First-principles data

crystal & symmetry & case & functional & remark & result & experiment \\
\hline
TiCuSb (titanium copper antimonide) & P6₃/mmc, no. 194 & (112̄0) facet, 9.0 Å slab & WC & - & work function 4.28 eV & - \\
zincblende GaP & F4̄3m, no. 216 & (110) facet, 7.7 Å slab & SCAN & doubtful: it includes the strain energy of another functional's geometry & surface energy 0.91 J/m2 & surface energy 1.5 J/m² (single crystal, (110) face, indentation bend fracture) \\
W₂SiGe & Pmm2, no. 25 & - & DFT-PBE & - & density of states within about 0.4 eV of the Fermi level 0.362 states/eV per atom & - \\
Al2PAs & Pmn21 & - & DFT-PBE & - & volume 22.2 Å³/atom & - \\
MgZnO₂ (magnesium zinc oxide) & C2/m, no. 12 & (010) facet, 6.0 Å slab & DFT-r2SCAN & - & electron affinity 3.51 eV & - \\
Ga₂Al₂Sb₃As & R3m, no. 160 & - & PET-MAD-S 1.6 (machine-learned potential) & - & volume 27.5 Å³/atom & - \\
eta-Hf₃N₂ & - & neutral carbon interstitial defect, N-rich environment, 35 atoms per supercell & DFT-r2SCAN & doubtful: it includes the strain energy of another functional's geometry & formation energy -1.43 eV & - \\
MgCdTe₂ (magnesium cadmium telluride) & R3m, no. 160 & (112̄0) facet, 9.3 Å slab & DFT (LDA) & - & electron affinity 4.08 eV & - \\
Ga₃AlAs₄ (gallium aluminum arsenide) & Cm, no. 8 & (010) facet, 5.9 Å slab & PBE0@PBE & - & ionization energy 6.10 eV & - \\
Na2NiF6 & Fm-3m & - & DFT-r2SCAN & - & volume 11.5 Å³/atom & - \\
HfZrC₂ (hafnium zirconium carbide) & P4/mmm, no. 123 & (110) facet, 7.0 Å slab & DFT-PBEsol & doubtful: it includes the strain energy of another functional's geometry & surface energy 1.93 J/m2 & - \\
cubic CaZrO₃ & - & niobium incorporated on the zirconium sublattice, 25% Nb substitution & DFT-r2SCAN & - & lattice constant a 4.086 Å; mean distance from the doped site to its 6 nearest neighbours 2.001 Å; change in volume per atom -2.059 % & - \\